A free-standing 2D crystal of WMoVSe6 (No. 8) (2 layers thick) was studied in rVV10, where its work function equals 5.31 eV.
Zr2TiAl (No. 225) was studied in r²SCAN+SOC, where its computed band gap equals 0.00 eV.
Within HSE, the (100) UO3 surface (No. 19) (10.4 Å thin film) is found to have a computed band gap of 3.68 eV. As measured, bulk UO3 (phase not stated) has a band gap of 2.3 eV.
α-MnMoO4 (No. 12) was studied in GGA-PBEsol (remark: not the ground state), where its largest spin moment on one atom equals 4.080 μB.
In6Al7 (No. 166) was studied in HSE12s, where its density of states within about 0.4 eV of the Fermi level equals 0.354 states/eV per atom.
Within MACE-MPA-0 (machine-learned potential), Ti5NbCo6 (No. 71) (remark: without LO-TO splitting) is found to have a highest zone-center phonon frequency of 292 cm-1.
A Se atom occupying an As lattice site (next to 1 Al and 3 Ga) in InGaAlAs3 (No. 156) (substituted fraction x = 1/12) was studied in HSE, where its computed widest gap near the Fermi level equals 0.611 eV and its computed gap between filled and empty levels equals 0.000 eV.
Within SevenNet-0 (machine-learned potential), Ir2Ni8Zn (C2/m) is found to have a shear modulus (Hill average) of 61.86 GPa, a Young's modulus (Hill average) of 170.3 GPa, a Poisson's ratio (Hill average) of 0.377, a longitudinal speed of sound in a polycrystal of 5.144 km/s, a transverse speed of sound in a polycrystal of 2.288 km/s and an elastic Debye temperature of 338.1 K.
Within r²SCAN+D3(BJ), CuInSbS4 (No. 74) is found to have a volume of 20.9 Å³/atom.
Within r²SCAN, a slab model of the (001) surface of RhAsTe (t ≈ 12 Å, outermost As atoms replaced with P) is found to have an ionization energy of 4.91 eV.
Within HSEsol, Mo5Sb4 (No. 87) is found to have a density of states within about 0.4 eV of the Fermi level of 0.428 states/eV per atom.
TaW2ReSe8 (No. 25) was studied in HSE06+D3(BJ), where its formation energy equals -0.61 eV/atom.
Within GGA-PBEsol, Rb2AgRhCl6 (No. 225) is found to have a hole mass (harmonic mean over directions) of 2.416 m_e, a shear modulus (Hill average) of 14.93 GPa, a Young's modulus (Hill average) of 39.85 GPa, an elastic constant C11 of 65.94 GPa and an elastic constant C12 of 27.21 GPa.
the (0001) Ca3InN3 surface (No. 176) (12.5 Å thin film) was studied in DFT-LDA, where its electron affinity equals 3.67 eV.
Within AM05, L12 Ni3Ge is found to have a density of states within about 0.4 eV of the Fermi level of 0.707 states/eV per atom.
Within HSE, a neutral Pd vacancy (next to 5 In and 7 Pd) in Pd2In (C2/m) (36-atom cell) is found to have a density of states within about 0.4 eV of the Fermi level of 0.257 states/eV per atom.